Calculated properties

crystal & space group & functional & mean atomic volume [Å³ per atom] \\
\hline
hexagonal CuTbGe & P-6m2, hexagonal & r²SCAN & 19 \\
monoclinic Ti$_2$HgN$_2$Cl$_4$ & Pc, monoclinic & r2SCAN+rVV10 & 20 \\
tetragonal Pd$_2$RhH$_5$ & I-4m2, tetragonal & PBEsol & 7 \\
Li7Pt2As3 & Imm2 & r²SCAN & 14 \\